Computed values

Task: estimate the r²SCAN result for Ga$_8$P$_7$As in P3m1.
Answer: mean atomic volume 20.6 Å3/atom